Simulation summary

When a free-standing (0001) film of 7 cation layers cut from wurtzite (P63mc) ZnO (2×2 cell, with 2 × (OH⁻ added on the positive face and H⁺ added on the negative face), doped with 1 In for Zn and 1 N for O per 36 Å² cell, dopants in the outermost cation layer at the polarization's positive face) is calculated with r²SCAN+rVV10 (remark: not checked against measurements), the mean effective co-ordination number of indium is 5.0, the mean In–ligand bond length is 2.171 Å, the mean Bader charge q_B of indium is 1.82 e, the mean number of cations bound to NH2 is 2, the mean bond length of NH2 is 2.13 Å and the mean Bader charge of NH2 is -0.50 e.